InAlO3 (R3c), (11-20) surface, 7.7 Å film by DFT-HSE06 => electron affinity 4.08 eV
SrGe2P2 (R-3m), S substituting for P, 1 in 14 by SevenNet-l3i5 (machine-learned potential) (remark: doubtful: it includes the strain energy of another functional's geometry) => substitution energy -0.84 eV
Ti2La3N6 (No. 139) by DFT-PBEsol => energy of formation -1.52 eV per atom
AlPd5Sc2 (No. 55), W dopant on a Sc site (W_Sc), 1 of 8 replaced by HSE12 => density of states within about 0.4 eV of the Fermi level 0.431 states/eV per atom
ordered In2.5Ga0.5N2As (No. 1), Ge dopant on an As site (Ge_As) (next to 1 Ga and 3 In), 1 of 4 replaced by HSE12 => density of states within about 0.4 eV of the Fermi level 0.038 states/eV per atom
In3S4 (No. 141), Fe dopant on an In site (Fe_In) (4-fold site), 1 of 12 replaced by DFT-r2SCAN => density of states within about 0.4 eV of the Fermi level 0.274 states/eV per atom, spin polarisation near the Fermi level -22.96 %, net spin moment of the cell 2.863 μB, largest spin moment on one atom 3.028 μB
Ga2S2Se (No. 109), neutral Ga vacancy (V_Ga), 40-atom host supercell by DFT-r2SCAN => net spin moment of the cell 1 μB, largest spin moment on one atom 0.330 μB
Ag3Pt3Te8 (No. 166), neutral Ag-on-Te antisite (Ag_Te) (next to 1 Ag and 3 Pt), 28-atom host supercell by HSEsol => density of states within about 0.4 eV of the Fermi level 0.431 states/eV per atom
NbMoSe3Te (P-3m1), As substituting for Se (site 3 of 3), 1 in 18 by SOGGA11 => density of states within about 0.4 eV of the Fermi level 0.557 states/eV per atom
ZnIn2S4 (P-42m) by PET-OMat-S (machine-learned potential) => shear modulus (Hill average) 21.94 GPa, Young's modulus (Hill average) 55.82 GPa, elastic constant C11 60.00 GPa, elastic constant C12 31.84 GPa, elastic constant C13 32.46 GPa, elastic constant C33 53.85 GPa
BiInMg2 (No. 59), (100) surface, d_slab = 13.3 Å by r2SCAN+D4+SOC (remark: doubtful: the cells may differ in a second way, such as a distortion that only some of them made, so their differences needn't come from the stated change) => surface energy 0.35 J/m²
InZr2 (No. 194), (11-20) surface, d_slab = 10.0 Å by DFT-r2SCAN => work function 4.14 eV
BaPd5Au7 (C2), neutral Au vacancy (next to 8 Au, 1 Ba and 5 Pd), 26-atom cell by vdW-DF2 => density of states within about 0.4 eV of the Fermi level 0.513 states/eV per atom
WSi2O6 (C2/c), (001) surface, 4.8 Å film by DFT-HSE06 => surface energy 1.43 J/m²
CaCs2Cl2IBr (No. 63) by DFT-r2SCAN => mean electron mass 0.37 electron masses
Na3Sr2CaSb2Bi (Amm2), (010) surface, 20.9 Å film by AM05 => electron affinity 1.40 eV